{"formula": "LaYAgZn", "sg": "P4mm", "xc": "SCAN+rVV10", "remark": "doubtful: the cell isn't fully relaxed", "DOS within ~0.2 eV of E_F [states/eV per atom]": 0.830, "mean Fermi speed [10⁵ m/s]": 3.219}
{"formula": "ordered MgZn0.5Cd0.5PtO4", "sg": "Imm2", "xc": "DFT-PBEsol", "remark": "doubtful", "relative permittivity ε_r (electronic contribution, averaged over directions)": 5.377, "zero-frequency electronic refractive index (directional average)": 2.319}
{"formula": "Sr2Rh3Zn", "sg": "R-3m", "case": "lattice fixed to that of La2Rh3Zn", "xc": "PBEsol+DMFT", "largest screened d-shell local moment in the paramagnetic phase [Bohr magnetons]": 0.091, "largest instantaneous d-shell moment m_inst [Bohr magnetons]": 1.048, "mass enhancement m*/m": 1.224}
{"formula": "Ta2AlC MAX phase", "case": "under biaxial strain of +2.4% in the (10-10) plane", "xc": "DFT-PBEsol", "volume [Å^3/atom]": 14.5}
{"formula": "Na2TlInBr4", "sg": "P2/m", "case": "uniaxial ε_[100] = +3%, ε_⊥ = 0", "xc": "MACE-MPA-0 (machine-learned potential)", "E_strained − E_unstrained [meV atom⁻¹]": 2.165, "σ_uniaxial (tensile > 0) [GPa]": 0.679}
{"formula": "Hg4STe3", "sg": "R3m", "case": "on the lattice of Cd4STe3", "xc": "HSEsol", "computed E_g [eV]": 0.00}
{"formula": "NaLiGeF6", "sg": "P312", "xc": "SOGGA11", "remark": "doubtful: it includes the strain energy of another functional's geometry", "ΔE_f [eV/atom]": -2.55}
{"formula": "HfNbCSn", "sg": "P63mc", "xc": "DFT-PBEsol", "ΔE_f [eV/atom]": -0.69}